Diffusion of the Cd_N-v_N complex in Al1 N2 Ti1 (I4₁/amd) (an ordered alloy) was studied in RPBE on r2SCAN geometries (remark: the same calculation in r2SCAN missed its lab check), where its diffusion activation energy at constant vacancy concentration equals 2.01 eV.
Re diffusion by exchange with a vacancy in niobium nitride (P-6m2) (on Nb's site, paired with a vacancy of Nb) was studied in PBEsol on r2SCAN geometries (remark: the same calculation in r2SCAN missed its lab check), where its diffusion activation energy at constant vacancy concentration equals 3.05 eV.
Within RPBE on r2SCAN geometries, La diffusion by exchange with a vacancy in nickel monoaluminide (Pm-3m) (on Ni's site, paired with a vacancy of Ni) (remark: the same calculation in r2SCAN missed its lab check; may not be converged with the cell's size) is found to have a diffusion activation energy at constant vacancy concentration of 1.26 eV.
Zr diffusion by exchange with a vacancy in Al3 Ni2 (P-3m1) (on Ni's site, paired with a vacancy of Ni) was studied in RPBE on r2SCAN geometries (remark: the same calculation in r2SCAN missed its lab check; an upper bound), where its diffusion activation energy at constant vacancy concentration equals 1.73 eV.
Within optB86b-vdW on r2SCAN geometries, Ag diffusion by exchange with a vacancy in dinickel silicide (Pnma) (on Ni's site, paired with a vacancy of Ni, axes b < a < c) (remark: the same calculation in r2SCAN missed its lab check) is found to have a diffusion activation energy at constant vacancy concentration of 1.01 eV.
Cu diffusion by exchange with a vacancy in iridium monosilicide (Pnma) (on Ir's site, paired with a vacancy of Ir, axes b < a < c) was studied in PBEsol on r2SCAN geometries (remark: the same calculation in r2SCAN missed its lab check; an upper bound), where its diffusion activation energy at constant vacancy concentration equals 3.10 eV.
Within optB86b-vdW on r2SCAN geometries, Ni diffusion by exchange with a vacancy in hafnium diboride (P6/mmm) (on Hf's site, paired with a vacancy of Hf) (remark: the same calculation in r2SCAN missed its lab check; may not be converged with the cell's size; a lower path may be missing) is found to have a diffusion activation energy at constant vacancy concentration of 4.47 eV.
Pd diffusion by exchange with a vacancy in tantalum nitride (P-6m2) (on N's site, paired with a vacancy of N) was studied in optB86b-vdW on r2SCAN geometries (remark: the same calculation in r2SCAN missed its lab check), where its diffusion activation energy at constant vacancy concentration equals 2.80 eV.
Within r2SCAN, Au diffusion by exchange with a vacancy in titanium diboride (P6/mmm) (on Ti's site, paired with a vacancy of Ti) (remark: this method missed its lab check; may not be converged with the cell's size; an upper bound) is found to have a diffusion activation energy at constant vacancy concentration of 4.70 eV.
Within r2SCAN, Ga diffusion by exchange with a vacancy in tungsten carbide (P-6m2) (on C's site, paired with a vacancy of C) (remark: this method missed its lab check) is found to have a diffusion activation energy at constant vacancy concentration of 3.11 eV.
Within RPBE on r2SCAN geometries, Cd diffusion by exchange with a vacancy in titanium nitride (Fm-3m) (on N's site, paired with a vacancy of N) (remark: the same calculation in r2SCAN missed its lab check) is found to have a diffusion activation energy at constant vacancy concentration of 2.89 eV.
Within r2SCAN, Pt diffusion by exchange with a vacancy in molybdenum mononitride (Pnma) (on Mo's site, paired with a vacancy of Mo, axes b < c < a) (remark: this method missed its lab check; the perfect host can distort, which makes this less sure; a structure wasn't relaxed in its final electronic state) is found to have a diffusion activation energy at constant vacancy concentration of 1.96 eV.
Within r2SCAN, In diffusion by exchange with a vacancy in Al1 C1 Ti2 (P6₃/mmc) (on Al's site, paired with a vacancy of Al) (remark: this method missed its lab check) is found to have a diffusion activation energy at constant vacancy concentration of 0.76 eV.
Within PBEsol on r2SCAN geometries, Li migration by the vacancy mechanism in Ru2Al3 (I4/mmm) (on Ru's site, paired with a vacancy of Ru) (remark: the same calculation in r2SCAN missed its lab check; an upper bound) is found to have a diffusion activation energy at constant vacancy concentration of 2.88 eV.
Within RPBE on r2SCAN geometries, Ti diffusion by exchange with a vacancy in molybdenum phosphide (P-6m2) (on Mo's site, paired with a vacancy of Mo) (remark: the same calculation in r2SCAN missed its lab check; a structure wasn't relaxed in its final electronic state; a saddle isn't fully relaxed) is found to have a diffusion activation energy at constant vacancy concentration of 3.82 eV.
Ag diffusion by exchange with a vacancy in zirconium carbide (Fm-3m) (on C's site, paired with a vacancy of C) was studied in PBEsol on r2SCAN geometries (remark: the same calculation in r2SCAN missed its lab check), where its diffusion activation energy at constant vacancy concentration equals 3.11 eV.
Within r2SCAN, Ge migration by the vacancy mechanism in Ta2N (P-31m) (on Ta's site, paired with a vacancy of Ta) (remark: this method missed its lab check) is found to have a diffusion activation energy at constant vacancy concentration of 2.72 eV.
Within r2SCAN, Y diffusion by exchange with a vacancy in purple plague (Fm-3m) (on Al's site, paired with a vacancy of Al) (remark: this method missed its lab check; may not be converged with the cell's size) is found to have a diffusion activation energy at constant vacancy concentration of 0.50 eV.
Zn diffusion by exchange with a vacancy in rhodium aluminide (Pm-3m) (on Rh's site, paired with a vacancy of Rh) was studied in optB86b-vdW on r2SCAN geometries (remark: the same calculation in r2SCAN missed its lab check; an upper bound), where its diffusion activation energy at constant vacancy concentration equals 3.18 eV.
Within r2SCAN, Re diffusion by exchange with a vacancy in divanadium nitride (P-31m) (on V's site, paired with a vacancy of V) (remark: this method missed its lab check) is found to have a diffusion activation energy at constant vacancy concentration of 2.96 eV.
Within RPBE on r2SCAN geometries, Be diffusion by exchange with a vacancy in titanium monosilicide (Pnma) (on Si's site, paired with a vacancy of Si, axes b < c < a) (remark: the same calculation in r2SCAN missed its lab check) is found to have a diffusion activation energy at constant vacancy concentration of 2.64 eV.
Within optB86b-vdW on r2SCAN geometries, Ta diffusion by exchange with a vacancy in niobium carbide (Fm-3m) (on Nb's site, paired with a vacancy of Nb) (remark: the same calculation in r2SCAN missed its lab check) is found to have a diffusion activation energy at constant vacancy concentration of 5.30 eV.
K diffusion by exchange with a vacancy in vanadium nitride (P-6m2) (on V's site, paired with a vacancy of V) was studied in r2SCAN (remark: this method missed its lab check; a structure wasn't relaxed in its final electronic state), where its diffusion activation energy at constant vacancy concentration equals 1.65 eV.
Within optB86b-vdW on r2SCAN geometries, Bi diffusion by exchange with a vacancy in niobium diboride (P6/mmm) (on Nb's site, paired with a vacancy of Nb) (remark: the same calculation in r2SCAN missed its lab check) is found to have a diffusion activation energy at constant vacancy concentration of 5.38 eV.